formula, space group, case, theory, remark, result
PuP2IO8, "C2/m, monoclinic", -, r2SCAN shifted to the HSE06 gap, -, α_dir(589 nm) 4.1 per μm
indium tin oxide (In2SnO5), "Cmcm, orthorhombic", "tin-site iron, growth conditions giving the lowest defect formation energy", r2SCAN with HSE06 band edges, further charges may be stable, formation energy E_f of the defect with charge +3 for a Fermi level at the top of the valence band 0.06 eV; formation energy E_f of the defect with charge +2 for a Fermi level at the top of the valence band 0.61 eV; formation energy E_f of the defect with charge +1 for a Fermi level at the top of the valence band -0.23 eV
Zr3Rh2IrGa3, P-62m, -, r2SCAN, -, electric field gradient (EFG) V_zz at iridium nuclei 29.0 ×10²¹ V/m²; EFG asymmetry (Ir) 0.00; magnitude of e²qQ/h at the Ir site 572 MHz; maximum iridium nuclear quadrupole resonance (NQR) frequency 286 MHz
Ba3RhPt6B2, R-3m, -, r2SCAN, -, magnitude of e²qQ/h at the B site 0.131 MHz; maximum boron nuclear quadrupole resonance (NQR) frequency 0.065 MHz
Zr6AuZn5, Immm, 197Au Mössbauer spectrum, r2SCAN, -, quadrupole splitting ΔE_Q of Au 0.07 mm/s; electric field gradient (EFG) V_zz at gold nuclei 0.62 ×10²¹ V/m²; EFG asymmetry (Au) 0.68
scandium niobium chloride (ScNb6Cl18), "R-3, rhombohedral", -, r2SCAN+rVV10, -, volume 24.2 Å3/atom
fcc Pb(110)/cubic Y3Al5O12(110), -, -, r2SCAN+rVV10, -, interface dipole 0.51 eV
tantalum platinum telluride (TaPtTe5), "Cmcm, orthorhombic", -, r2SCAN + SOC, "The undoped crystal's own electrons and holes change the coefficient by 10 μV/K or more up to 10²¹ per cm³ at 300 K, up to 10²¹ at 600 K and up to 10²¹ at 900 K, and the second set's often at heavier doping and lower temperature too. Those values hang on the overlap, and on giving electrons and holes the same relaxation time. r2SCAN can close a real gap", S_undoped(300 K) with DOS scattering 0 uV/K; S_undoped(600 K) with DOS scattering -3 uV/K; S_undoped(900 K) with DOS scattering -4 uV/K